Calculated properties

Crystal & Space group & Functional & Calculated band gap [eV] \\
\hline
calcium pyrotantalate (Ca₂Ta₂O₇) & P1̄, no. 2 & HSE06 & 5.83 \\